RbBiO₂ in C2/c
functional: DFT-LDA
E_f: -1.42 eV per atom

Ca₂Ni₃ in P-3m1, in the unit cell of Sr₂Ni₃
functional: OFR2
DOS near EF (about ±0.2 eV): 0.934 states/eV per atom

InGaBP₃ in P3m1, (0001)-plane biaxial strain: +0.5%
functional: MACE-MPA-0 (machine-learned potential)
average volume per atom: 19.5 Å3/atom

Pb₂AlNbO₆ in Fm-3m
functional: DFT (PBEsol)
average volume per atom: 12.0 Å3/atom

Ti₂PtPdCu₂Al₂ in P-4m2
functional: SevenNet-0 (machine-learned potential)
remark: doubtful: it relaxed to a cell whose proportions differ from the given one's by over 8%; without LO-TO splitting
highest optical phonon frequency at Γ: 270 cm^-1

Ca4YScSe6 in C2/m
functional: MACE-MPA-0 (machine-learned potential)
transverse sound velocity vt of the polycrystalline aggregate: 2.946 km s⁻¹
elastic-constant Debye temperature TD: 333.1 K

Ti₃Pd₅ in P4/mmm, (110)-plane biaxial strain: +1.6%
functional: PET-MAD-S 1.6 (machine-learned potential)
strain energy: 6.852 meV atom⁻¹
mean biaxial stress (tension positive): 4.274 GPa

FrNa2AsS4 in I-42m, +2.25% biaxial strain in the (100) plane, other dimensions held
functional: DFT (PBEsol)
remark: without LO-TO splitting
highest optical phonon frequency at Γ: 390 cm^-1

Ga4Se3S5 in P1, +1.2% biaxial strain in the (001) plane
functional: r2SCAN meta-GGA
lowest optical phonon frequency at Γ (imaginary shown as negative): 52.44 cm^-1
mean clamped-ion dielectric constant: 6.220
n∞ (orientational average): 2.494

LaZrNi₂ in Amm2
functional: GAM
average volume per atom: 20.1 Å3/atom

KScIn₂Br₆ in R3
functional: PET-OMat-S (machine-learned potential)
lowest optical phonon frequency at Γ (imaginary shown as negative): 34.47 cm^-1

Ti₅NbC₃ in P31m
functional: r2SCAN meta-GGA
DOS near EF (about ±0.4 eV): 0.746 states/eV per atom
maximum phonon frequency at Γ (simulation cell): 651.6 cm^-1
E_mix (ref. Nb₂C and Ti₂C, both P-3m1): 1.082 meV atom⁻¹